Simulation summary

Y$_{2}$MnCo$_{2}$ (#71) / DFT-r2SCAN (remark: doubtful) / lowest optical phonon frequency at Γ (imaginary shown as negative) 98.60 1/cm
Li$_{2}$PdSb (#216) / DFT-PBEsol / electron-phonon coupling parameter 0.411 / average distance an electron travels between collisions at 300 K 9.261 nm